YSc2InN4 (R3m), +0.75% biaxial strain in the (0001) plane; PET-MAD-S 1.6 (machine-learned potential); E_strain 1.829 meV/atom; ⟨σ_∥⟩ (tension positive) 3.047 GPa